Computed values

alpha-silicon nitride (No. 159), Sr_Si, on the 6c site with 4 N neighbours at a mean 1.74 Å / HSE06 hybrid DFT (remark: a charge may not be stable; the host's gap may be too narrow) / (-/0) charge transition level above the VBM: 2.73 eV / (-/0) charge transition level below the CBM: 3.41 eV / (2-/-) charge transition level above the VBM: 2.76 eV / (2-/-) charge transition level below the CBM: 3.38 eV
gaseous acac⁻, singlet, anion of: the neutral radical of the acetylacetonato ligand / ωB97X-D3(BJ) / Hirshfeld group charge of each CH3: -0.04 e / Hirshfeld charge of the least positive C atom among those carrying no H: 0.03 e / most positive Hirshfeld partial charge on any carbon atom not bound to hydrogen: 0.04 e / Hirshfeld charge per O atom: -0.39 e / net Hirshfeld charge on the CH fragment: -0.21 e
a-InGaZnO4 at a low density of 4.75 g/cm³, O atom (bonded to 1 In, 1 Ga and 2 Zn; 3.40 Å from the defect) at an O vacancy holding one H (charge +1; as H on metal; the missing O was bonded to 1 Ga and 2 Zn; nearest metals Ga at 1.8 Å, Zn at 2.1 Å, Zn at 2.8 Å, In at 3.1 Å and Ga at 3.7 Å) / HSE06 on r2SCAN geometries (remark: such values missed their lab check; a learned potential made the glass) / ¹⁷O quadrupolar coupling constant C_Q: 2.95 MHz
methylated amorphous SiO2 (a model of SiOCH), with 2.8 Si-CH3 and 1.4 OH per nm², reaction C-H* + RuO4 → C-(RuO4·H)* at a full inhibitor layer of bis(dimethylamino)dimethylsilane (bound by SiMe2(NMe2)2 + H* → SiC4H12N* + C2H7N; 0.7 per nm²), 1.45 nm² cell / HSE06-D3(BJ)//r2SCAN+rVV10 (remark: not checked against measurements; one patch of a glass that a learned potential made; the slab may have a lower form) / apparent activation energy relative to the separated reactants: 0.74 eV / energy barrier with respect to the adsorbed state: 1.22 eV / transition-state energy difference between the inhibited and uninhibited surfaces (inhibited − uninhibited, each at its best site): 0.14 eV / ΔE_rxn (separated reactants → adsorbed products): -1.69 eV
hydroxylated monoclinic HfO2(-111) surface (2.3 terminal OH/nm², 2.3 bridging OH/nm²), N atom (in C6H15HfN2; bonded to 2 C and Hf, and to Hf of the surface; N-C 1.46 to 1.49 Å, N-Hf 2.15 Å, N-surface Hf 2.27 Å) of the adsorbed product of the step O-Hf(NEtMe)3* → O-Hf(NEtMe)(NMeCHMe)* + HNEtMe (earlier: Hf(NEtMe)4 binds at O-H and loses NEtMe as HNEtMe), coverage 0.76 per nm² / r2SCAN ΔSCF on r2SCAN+rVV10 geometries (remark: not checked against measurements; the product may have lower forms) / nitrogen 1s core-level shift (CLS) from the N site with 2 C and one Hf as nearest neighbours in an isolated Hf(NEtMe)4 molecule: -0.04 eV / N 1s binding energy shift excluding final-state screening, with respect to N bonded to 2 C and Hf in gas-phase TEMAHf: 1.06 eV / N 1s BE shift due to core-hole screening, relative to N coordinated by 2 C and Hf in gas-phase TEMAH: -1.10 eV
surface reaction CHC_ads → C2_ads + H_ads on single-crystal W(110) / rev-vdW-DF2 / r(C···H) of the scissile bond in the transition structure: 1.61 Å / magnitude of the TS imaginary frequency with the slab atoms held fixed: 1038 cm⁻¹ / net adsorbate charge at the transition state from Bader analysis: -1.59 e / ΔE_ZPE‡ for the forward reaction: -0.15 eV
polar orthorhombic (Pca21) Hf0.25Zr0.75O2 with Ce on 6.25% of the cation sites, stress-free, one quasi-random Zr23Hf7Ce2O64 cell, uniform polarization reversal with the polar and spacer layers swapping roles / r2SCAN+rVV10 (remark: not checked against measurements; the band's highest image may be no saddle; another path to the same state is lower) / ferroelectric switching energy barrier: 98.1 meV per formula unit
initially bare Al(110), after adsorbing 17.8 Cl per nm², reaction HCl(g) → Cl(surface) + 1/2 H2(g), 0.90 nm² cell / rev-vdW-DF2//r2SCAN+rVV10 (remark: r2SCAN+rVV10 missed its lab check; a rebuilt layer, which a real surface needn't reach) / cumulative average reaction energy up to this coverage, starting from zero: -1.34 eV
the gas-phase ion-pair formation e⁻ + Sn(iPr)(NMe2)2 → Sn(NMe2)2⁻ + iPr⁺ + e⁻ / r2SCAN-D4//ωB97X-D3(BJ) (remark: not checked against measurements) / reaction threshold energy from thermochemistry at 0 K: 7.45 eV
Al-substituted (Ru site) asymmetric 52.2° Σ75 (3 -4 0)/(2 -11 10) boundary in RuAl (CsCl type), lowest arrangement found, 3.0 antisite atoms per nm² / r2SCAN meta-GGA (remark: not checked against measurements) / segregation energy averaged over the antisite atoms (from a substitutional site in bulk RuAl, negative = favourable): -1.06 eV
reaction HI* → H* + I* on Al/Ni-terminated NiAl(110) precovered with 4.3 I per nm², 0.94 nm² cell / harmonic transition-state theory on RPBE//rev-vdW-DF2 (remark: any barrier to entering the layer is left out) / decadic logarithm of the reactive sticking coefficient at 300 °C in the absence of blocking by the layer: -6.0
elementary step HCOOH* → CHOH* + O* on CO-covered Ru(0001) with 5.9 preadsorbed CO per nm², 1.02 nm² cell / harmonic transition-state theory on optB88-vdW//rev-vdW-DF2 (remark: the same calculation in rev-vdW-DF2 missed its lab check on clean surfaces' barriers; any barrier to entering the layer is left out) / decadic logarithm of the reactive sticking coefficient at 300 °C in the absence of blocking by the layer: -4.6
Sn single atom on a free-standing 1H-TaS2 monolayer with a single O-for-S substitution in the top S layer / RPBE on rev-vdW-DF2 geometries (remark: not checked against measurements) / permeation barrier through the sheet from the upper side, relative to the adsorption site where the atom lands: 5.40 eV / out-of-plane diffusion barrier across the sheet from the bottom side, from the landing site: 5.45 eV
A-type lanthanum oxide, Rh_La / HSE06 hybrid DFT (remark: less sure for a partly filled d or f shell; r2SCAN misplaces the host's 4f levels; the host's gap may be too narrow) / (2+/5+) charge transition level above the VBM: 0.75 eV / (2+/5+) charge transition level below the CBM: 4.52 eV / (0/2+) charge transition level above the VBM: 1.32 eV / (0/2+) charge transition level below the CBM: 3.96 eV / (-/0) charge transition level above the VBM: 2.19 eV / (-/0) charge transition level below the CBM: 3.09 eV
subsurface interstitial N under the stepped Mo(321) surface, 1.8 N atoms/nm², most stable site up to 2.15 Å deep / BEEF-vdW on rescaled rev-vdW-DF2 geometries (remark: the same calculation in rev-vdW-DF2 missed its lab check on pure metals) / ΔE_abs for NH3(g) → N(abs) + 3/2 H2(g) (negative if exothermic): 1.05 eV / E − E(N on surface): 1.64 eV
reaction Ti(N(CH3)2)2CpN* → Ti(N(CH3)2)CpN* + N(CH3)2* on N/Ti-terminated TiN(100) / rev-vdW-DF2 (remark: this method missed its lab check; the saddle has no imaginary mode on a rigid slab; the barrier may be too low, as DFT didn't follow the whole path) / forward barrier Ea,fwd, referenced to the adsorbed reactant: 0.45 eV